clean monoclinic HfO2(001) surface, surface Hf atom (bonded to 6 O; 0.9 Å below the adsorbate-free surface's top heavy atom) beside reacted Cl2 (split into Cl (on Hf) and Cl (on O)), coverage 0.95 per nm² by r2SCAN ΔSCF on r2SCAN+rVV10 geometries (remark: its lab check passed, but had no case like this; the surface is metastable, as it has a lower form; other products may be lower; less sure for a transition metal in a compound) → Hf 4f7/2 binding energy shift relative to the substrate peak -0.10 eV, Hf 4f7/2 XPS shift due to initial-state effects, measured from the substrate's own peak -0.30 eV, relaxation contribution to the Hf 4f7/2 chemical shift with respect to the substrate peak 0.20 eV